Calculated properties

Task: estimate the PBEsol ΔSCF on r²SCAN geometries result for zirconium on the hafnium site adjacent to lithium at an interstitial site in monoclinic hafnia (charge +1, atom: O with 1 Li at 1.81 Å, 2 Hf at 2.11 Å and 1 Zr at 2.18 Å, 1.8 Å from the defect) (remark: such values missed their lab check).
Answer: O 1s binding energy shift with respect to the corresponding site in the pristine bulk 0.41 eV and O 1s core-level shift with respect to the site-averaged pristine bulk value 0.17 eV

Q: What does r²SCAN ΔSCF on HSE06 geometries give for an O atom (bonded to 4 Hf at 2.11 to 2.69 Å; 2.5 Å from the defect's centre; 2.7 Å into the amorphous HfO2 from the interface) at interstitial O (charge 0; 1.8 Å into the amorphous HfO2 from the interface) in a stack of non-crystalline HfO2 layer over a non-crystalline SiO2 underlayer (remark: atoms' shifts narrowly missed their lab check; one small model of the interface; includes a wider rearrangement of the stack; atoms move off their sites)?
A: The O 1s binding energy shift relative to the average inside the defect-free amorphous HfO2 is -0.25 eV.

Q: What does PBEsol ΔSCF on r²SCAN geometries give for beryllium on the gallium site adjacent to calcium on the gallium site in beta-gallium(III) oxide (charge 0, on the Ga site with 4 O at 1.84 to 1.87 Å and the Ga site with 6 O at 1.94 to 2.08 Å, atom: O with 1 O at 1.51 Å, 1 Be at 1.72 Å, 1 Ga at 2.16 Å and 1 Ca at 2.40 Å, 1.7 Å from the defect) (remark: such values missed their lab check; less sure, as charge may have moved towards the hole)?
A: The O 1s binding energy shift with respect to the corresponding site in the pristine bulk is 1.76 eV and the O 1s core-level shift with respect to the site-averaged pristine bulk value is 1.55 eV.

Q: What does RPBE ΔSCF on r²SCAN+rVV10 geometries give for an O atom (bonded to Ru; accepting an H bond from N; one of 2 alike) of intact adsorbed RuO4 on fully NH-covered TiN(111), with NH on the N sites that continue the bulk lattice (at a coverage of 1.08/nm²) (remark: not checked against measurements; an idealized termination; a bond of the surface opens)?
A: The ΔBE(O 1s) vs. O bonded to Ru in RuO4(g) (adsorbate-free surface work function Φ added) is -7.25 eV.

Q: What does LAK ΔSCF on r²SCAN geometries give for an O atom (of a hydroxyl; neighbours Ga at 2.02 Å (which has 6 O), In at 2.26 Å (5 O), In at 2.35 Å (7 O); H at 0.994 Å; 0.99 Å from the defect) at interstitial H (charge -1; as a hydroxyl; nearest metals Ga at 2.3 Å, Ga at 2.5 Å, In at 2.5 Å, Ga at 2.9 Å and In at 3.0 Å) in amorphous In-Ga oxide (In:Ga = 1:2) (remark: a learned potential made the glass; metals trap two of the electrons, and in HSE06 such forms are almost never as stable as charge +1; includes a lasting rearrangement of the glass; without the cell's charged background, about 0.2 eV higher per unit of positive charge)?
A: The O 1s core-level shift (CLS) from the mean O binding energy in the pristine film is 1.02 eV.

Task: estimate the HSE06 ΔSCF on r²SCAN+rVV10 geometries result for an O atom (in CH2O2; bonded to C, and to Si of the surface) of reacted HCOOH (inserted into a surface Si-Si bond) on Si(100)-(2×1) with two F atoms per dimer, one at each end (at a coverage of 0.85/nm²) (remark: not checked against measurements; other products may be lower).
Answer: O 1s binding energy shift relative to O bonded to C in gas-phase HCOOH -0.66 eV

Q: What does HSE06 ΔSCF give for an O atom (bonded to 4 Hf at 2.05 to 2.64 Å; 3.0 Å from the defect's centre; 5.6 Å into the amorphous HfO2 from the other interface) at an O vacancy with added F (charge +1; 5.5 Å into the amorphous HfO2 from the interface) in a stack of amorphous HfO2 on amorphous In2O3 (remark: atoms' shifts narrowly missed their lab check; one small model of the interface)?
A: The O 1s core-level shift relative to the same atom in the defect-free structure is 0.23 eV.

Task: estimate the PBEsol ΔSCF on r²SCAN+rVV10 geometries result for an O atom (in Br2HOSn; bonded to H and Sn, and to Ga of the surface) of the adsorbed product of the step O-SnBr3* + H2O → O-SnBr2(OH)* + HBr (earlier: SnBr4 binds at O-H and loses Br as HBr) on a-InGaZnO4 with OH coverage of 6.9 nm⁻² (at a coverage of 0.86/nm²) (remark: not checked against measurements; one small patch, and a learned potential made the glass; the surface is metastable, as it has a lower form; the product may have lower forms).
Answer: O 1s BE shift from O with 2 bonded H neighbors in H2O vapor -2.98 eV

Task: estimate the r²SCAN ΔSCF result for an O atom (of a hydroxyl; neighbours Ga at 2.02 Å (which has 5 O), In at 2.16 Å (5 O), In at 2.27 Å (6 O); H at 0.996 Å; 1.0 Å from the defect) at an O vacancy holding two H (charge +2; as one H on metal and a hydroxyl; the missing O was bonded to 2 In, 1 Ga and 1 Zn; nearest metals Zn at 1.8 Å, Ga at 1.9 Å, In at 2.8 Å, In at 2.8 Å and In at 3.2 Å) in amorphous phase of In-Ga-Zn-O with 3:2:1 cation stoichiometry (remark: a learned potential made the glass; without the cell's charged background, about 0.2 eV higher per unit of positive charge).
Answer: O 1s core-level shift (CLS) from the mean O binding energy in the pristine film 1.79 eV

Task: estimate the HSE06 ΔSCF result for an O atom (bonded to 2 Si at 1.64 to 1.65 Å with an angle of 157°; 2.6 Å from the defect's centre; 2.2 Å into the amorphous SiO2 from the interface) at an O vacancy (charge 0; 3.0 Å into the amorphous SiO2 from the interface) in a stack of SiO2/Si0.5Ge0.5(001) strained to Si (remark: atoms' shifts narrowly missed their lab check; one small model of the interface; the alloy is an ordered stand-in).
Answer: O 1s binding energy shift relative to the average inside the defect-free amorphous SiO2 -0.43 eV

Q: What does LAK ΔSCF on r²SCAN geometries give for an O atom (neighbours Zn at 2.04 Å (which has 4 O), In at 2.12 Å (5 O), In at 2.31 Å (5 O); 2.66 Å from the defect) at interstitial H (charge -1; as H on metal; nearest metals In at 1.9 Å, In at 2.0 Å, In at 2.2 Å, In at 3.0 Å and Zn at 3.3 Å) in amorphous In-Zn mixed oxide with a molar In-to-Zn ratio of 2:1 (remark: not checked against measurements; a learned potential made the glass; usually not the lowest form at this charge; includes a lasting rearrangement of the glass; without the cell's charged background, about 0.2 eV higher per unit of positive charge)?
A: The O 1s core-level shift (CLS) from the mean O binding energy in the pristine film is -0.76 eV.

Q: What does r²SCAN ΔSCF on r²SCAN+rVV10 geometries give for an O atom (bonded to H and C, and to Al of the surface; donating an H bond to O) of intact adsorbed EtOH on clean α-Al2O3(1-102) slab (at a coverage of 0.82/nm²) (remark: not checked against measurements)?
A: The O 1s core-level shift relative to O bonded to H and C in gaseous EtOH is -0.13 eV, the initial-state part of the O 1s shift (relative to O bonded to H and C in gaseous EtOH) is 1.53 eV and the final-state (screening) part of the O 1s shift (relative to O bonded to H and C in gaseous EtOH) is -1.66 eV.

Task: estimate the LAK ΔSCF on r²SCAN geometries result for an O atom (bonded to 1 Al at 1.81 Å and 2 Hf at 1.96 to 2.12 Å; bonded to the added Al; 2.0 Å into the monoclinic HfO2(001) from the electrode's outer plane) at Al on Ta's site (0.3 Å outside the electrode's outer plane) in a stack of monoclinic HfO2(001) slab confined between the (001) faces of two TaN electrodes (remark: atoms' shifts narrowly missed their lab check; one small model of the interface; the stack has a lower, rebuilt form; includes a wider rearrangement of the stack).
Answer: O 1s core-level shift relative to the same atom in the defect-free structure 1.00 eV

Q: What does r²SCAN ΔSCF on HSE06 geometries give for an O atom (bonded to 3 Al at 1.73 to 2.00 Å; 2.4 Å from the defect's centre; 2.1 Å into the amorphous Al2O3 from the interface) at Zn on Al's site (charge -1; 0.2 Å into the amorphous InGaZn4O7 from the interface) in a stack of non-crystalline Al2O3 layer over a non-crystalline InGaZn4O7 underlayer (remark: atoms' shifts narrowly missed their lab check; one small model of the interface)?
A: The O 1s binding energy shift relative to the average inside the defect-free amorphous Al2O3 is -1.17 eV.

Q: What does HSE06 ΔSCF on r²SCAN geometries give for an O atom (of a hydroxyl; neighbours Ga at 1.87 Å (which has 4 O), Zn at 2.10 Å (5 O); H at 0.985 Å; 0.98 Å from the defect) at interstitial H (charge +1; as a hydroxyl; nearest metals Ga at 2.4 Å, Ga at 2.8 Å, Ga at 2.8 Å, Zn at 2.8 Å and Ga at 2.9 Å) in amorphous phase of In-Ga-Zn-O with 1:2:1 cation stoichiometry (remark: a learned potential made the glass; includes a lasting rearrangement of the glass; without the cell's charged background, about 0.2 eV higher per unit of positive charge)?
A: The O 1s core-level shift (CLS) from the mean O binding energy in the pristine film is 1.20 eV.

Task: estimate the r²SCAN ΔSCF result for phosphorus on the germanium site adjacent to a germanium vacancy defect in hexagonal germania (charge -3, atom: O with 1 P at 1.47 Å, 1.5 Å from the defect) (remark: such values missed their lab check).
Answer: O 1s core-level binding energy shift from the defect-free crystal -2.80 eV, initial-state O 1s binding-energy shift with respect to the pristine crystal -3.38 eV and ΔE_B(O 1s) due to final-state effects (vs. the pristine host) 0.58 eV

Q: What does PBEsol ΔSCF on r²SCAN+rVV10 geometries give for an O atom (bonded to C and Si) of intact adsorbed Si(OEt)4 on bare cubic TaN(100), distorted (coverage 0.65 per nm²) (remark: not checked against measurements; the thin slab distorts; the surface is metastable, as it has a lower form; the slab is probably too thin, so it may be 0.4 eV off; the hole is probably overscreened in this small cell)?
A: The core-level O 1s binding-energy shift (relative to O bonded to C and Si in gaseous Si(OEt)4, after adding the adsorbate-free surface's work function) is -0.77 eV.

Q: What does PBEsol ΔSCF on r²SCAN geometries give for scandium on the zirconium site adjacent to an oxygen vacancy defect in baddeleyite (zirconium dioxide) (charge +1, on the O site with 3 Zr at 2.05 to 2.16 Å, atom: O with 2 Zr at 2.01 to 2.12 Å and 1 Sc at 2.14 Å, 2.1 Å from the defect) (remark: such values missed their lab check)?
A: The O 1s binding energy shift with respect to the corresponding site in the pristine bulk is 0.19 eV and the O 1s core-level shift with respect to the site-averaged pristine bulk value is -0.04 eV.

Q: What does r²SCAN ΔSCF give for an O atom (neighbours Zn at 1.92 Å (which has 4 O), Zn at 1.97 Å (4 O), Zn at 2.03 Å (3 O), Zn at 2.04 Å (4 O); 3.44 Å from the defect) at an O vacancy (charge 0; the missing O was bonded to 4 Zn; nearest metals Zn at 1.6 Å, Zn at 1.9 Å, Zn at 1.9 Å, Zn at 3.0 Å and In at 3.6 Å) in amorphous phase of In-Ga-Zn-O with 1:1:4 cation stoichiometry (remark: not checked against measurements; a learned potential made the glass)?
A: The O 1s core-level shift (CLS) from the mean O binding energy in the pristine film is 0.18 eV.

Task: estimate the HSE06 ΔSCF on r²SCAN+rVV10 geometries result for an O atom (in OH; bonded to H, and to S of the surface; accepting an H bond from S, donating an H bond to S) of reacted atomic O (turned into OH (with H from the slab, on S)) on zinc-blende ZnS(110) with one H2S per top-layer Zn, one third dissociated to SH + H (at a coverage of 0.82/nm²) (remark: not checked against measurements; the surface is metastable, as it has a lower form; other products may be lower; less sure, as electrons probably drifted into a level that the hole pulls down).
Answer: O 1s BE shift from O with 2 bonded H neighbors in H2O vapor -2.19 eV

Q: What does r²SCAN ΔSCF give for the O atom (of those within 4 Å) whose 1s level changes most at an O vacancy (charge +2) in amorphous In-Ga oxide (In:Ga = 1:5) (remark: not checked against measurements; a learned potential made the glass; without the cell's charged background, about 0.2 eV higher per unit of positive charge; some sites aren't minima in HSE06; most sites include a lasting rearrangement of the glass)?
A: The O 1s BE shift vs. the defect-free film's O mean (average of 38 sites) is 0.41 eV, the XPS binding-energy shift of O 1s from the oxygen average in the defect-free film (lowest value among 38 sites) is -1.08 eV, the O 1s binding energy minus its mean over O atoms in the defect-free film, highest of 38 sites is 1.31 eV, the O 1s ⟨ΔE_b⟩ over the 4 sites with bonds to 2 Ga (zero at the mean O binding energy of the film without defects) is -0.87 eV, the O 1s ⟨ΔE_b⟩ over the 20 sites with bonds to 3 Ga (zero at the mean O binding energy of the film without defects) is 0.76 eV and the O 1s core-level shift (CLS) from the mean O 1s binding energy of the defect-free film, averaged over the 4 sites with 2 In and 2 Ga nearest neighbours is 0.67 eV.

Q: What does HSE06 ΔSCF on r²SCAN+rVV10 geometries give for a surface O atom (bonded to H and 2 La, and to Hf of the adsorbate; 0.2 Å above the adsorbate-free surface's top heavy atom) beside the adsorbed product of the step O-Hf(NEtMe)3* + H2O → O-Hf(NEtMe)2(OH)* + HNEtMe (earlier: Hf(NEtMe)4 binds at O-H and loses NEtMe as HNEtMe) on hydroxylated (0001) slab of hexagonal La2O3 (OH coverage: 10.0 nm⁻²) (at a coverage of 0.83/nm²) (remark: its lab check passed, but had no case like this; one of several forms of this termination; the surface is metastable, as it has a lower form; the substrate's O line converged slowly; the product may have lower forms; a little less sure, as it converged slowly)?
A: The E_B(O 1s) − E_B(substrate O 1s) is 3.08 eV.

Task: estimate the r²SCAN ΔSCF on HSE06 geometries result for an O atom (bonded to 1 C at 1.46 Å and 1 Si at 1.66 Å with an angle of 108°; 6.2 Å from the defect's centre; 1.0 Å into the amorphous SiO2 from the interface) at interstitial H (charge +1; 1.3 Å into the amorphous SiO2 from the interface) in a stack of SiO2 on (1-100) 4H-SiC (remark: atoms' shifts narrowly missed their lab check; one small model of the interface).
Answer: O 1s core-level shift relative to the same atom in the defect-free structure 0.30 eV

Task: estimate the r²SCAN ΔSCF on HSE06 geometries result for an O atom (bonded to 1 N at 1.39 Å and 2 Ga at 1.92 to 2.02 Å; bonded to the added N; 1.9 Å into the amorphous In3GaZn2O8 from the interface) at an O vacancy with added NH (charge +6; 0.6 Å into the amorphous In3GaZn2O8 from the interface) in a stack of non-crystalline Al2O3 layer over a non-crystalline In3GaZn2O8 underlayer (remark: atoms' shifts narrowly missed their lab check; one small model of the interface; includes a wider rearrangement of the stack; an unsure alignment; atoms move off their sites; the passivant doesn't stay bonded at the defect).
Answer: O 1s binding energy shift relative to the average inside the defect-free amorphous In3GaZn2O8 4.29 eV